Computed values

formula; space group; case; method; remark; result
wurtzite GaN; P63mc; In on Ga's site next to interstitial Be, charge +2, atom: Be with 3 N at 1.63 to 1.67 Å and 5 Ga at 2.24 to 2.57 Å, part of the defect; r2SCAN; -; QTAIM atomic charge of Be in the ground state 1.68 e
Ta (tantalum); Im3̄m; interstitial Be (Beᵢ); r2SCAN; -; "Be Bader charge 0.15 e; local magnetic moment on Be 0 Bohr magnetons; Ω_rel 12.3 Å³; shortest Be-Ta interatomic distance 2.16 angstrom"
Nb2N; P-31m; Be migration by the vacancy mechanism, on Nb's site, paired with a vacancy of Nb; r2SCAN; -; "Bader charge on Be in the most stable configuration 1.55 e; magnetic moment of Be in the lowest-energy state 0 Bohr magnetons; relaxation volume in the lowest-energy state -5.7 Å³; shortest Be-N distance in the lowest-energy state 1.64 angstrom"
wurtzite BeO; P63mc; F on O's site next to F on O's site, charge 0; r2SCAN; leaves out electrons in basins with no nucleus; "net Bader charge of one beryllium atom located 1.4 Å from the centre of the defect 1.62 e; net Bader charge of one beryllium atom located 2.0 Å from the centre of the defect 1.74 e; net Bader charge of one beryllium atom located 2.1 Å from the centre of the defect 1.73 e; q_Bader(Be) for one atom 2.2 Å from the defect center (lower of 2 distinct values at this distance) 1.64 e; Be QTAIM charge (single atom, 2.2 Å from the defect centre, higher-valued of 2 site types there) 1.73 e; mean Bader charge on 2 O atoms at 2.4 Å from the defect centre -1.71 e"
wurtzite AlN; P63mc; Be on Al's site next to Y on Al's site, charge -1, atom: Be with 4 N at 1.74 to 2.03 Å, part of the defect; r2SCAN; -; QTAIM atomic charge of Be in the ground state 1.70 e